{"formula": "Hf2SnAs3", "sg": "No. 115", "case": "lattice parameters set to Hf2GeAs3 values", "xc": "BEEF-vdW", "electronic DOS in a window of about ±0.2 eV centered on the Fermi energy [states/eV per atom]": 0.279}
{"formula": "Rb2LiRhBr6", "sg": "No. 164", "xc": "r²SCAN", "volume per atom [Å3/atom]": 30.3}
{"formula": "Na2GeBr4", "sg": "No. 65", "xc": "GGA-PBEsol", "frequency of the lowest Γ-point optical mode (negative values denote imaginary frequencies) [cm⁻¹]": 20.66, "direction-averaged optical dielectric constant": 3.750, "orientationally averaged refractive index in the long-wavelength limit": 1.937}
{"formula": "Na2MoO2Se2", "sg": "No. 15", "case": "lattice parameters set to Na2MoO2S2 values", "xc": "r²SCAN", "remark": "without LO-TO splitting", "highest Γ-point phonon frequency [cm⁻¹]": 907}
{"formula": "MnGeO3", "sg": "Pmma", "xc": "DFT-LDA", "remark": "not the ground state; doubtful: it includes the strain energy of another functional's geometry", "enthalpy of formation [eV atom⁻¹]": -1.65}
{"formula": "VIr2Zn", "sg": "P4/mmm", "case": "at 4 GPa", "xc": "HSE", "volume per atom [Å3/atom]": 13.5}
{"formula": "W3Nb2MoRu3Ni3", "sg": "P-1", "xc": "PET-OMat-S (machine-learned potential)", "volume per atom [Å3/atom]": 14.5}
{"formula": "CsLiMgTe2", "sg": "I-4m2", "xc": "WC", "electron effective mass [m0]": 0.37}
{"formula": "CsLuO2", "sg": "P63/mmc", "xc": "r2SCAN+D3(BJ)-ATM", "remark": "without LO-TO splitting", "highest Γ-point phonon frequency [cm⁻¹]": 488}
{"formula": "Au3VSSe3", "sg": "No. 160", "case": "lattice parameters set to Ag3VSSe3 values", "xc": "DD-r2SCANH", "calculated minimum direct band gap [eV]": 1.477}
{"formula": "Po3TeCl4", "sg": "Cm", "xc": "r2SCAN+D3(BJ)", "average distance between each Po atom and its closest neighbour [angstrom]": 2.774, "average distance between each Te atom and its closest neighbour [angstrom]": 2.461}
{"formula": "Cu2ScAlSe4", "sg": "No. 121", "case": "+1% biaxial strain parallel to (001)", "xc": "r²SCAN", "remark": "without LO-TO splitting", "highest Γ-point phonon frequency [cm⁻¹]": 347}
{"formula": "Ta3Ru", "sg": "Pm-3n", "xc": "r²SCAN", "enthalpy of formation [eV atom⁻¹]": -0.29}
{"formula": "CdSnSe2", "sg": "No. 123", "xc": "SCAN", "calculated VBM–CBM gap [eV]": 0.00}
{"formula": "ordered Nb2Te0.5Se0.5", "sg": "No. 74", "xc": "rVV10", "volume per atom [Å3/atom]": 21.5}
{"formula": "BaAg3In", "sg": "No. 107", "xc": "r²SCAN", "enthalpy of formation [eV atom⁻¹]": -0.25}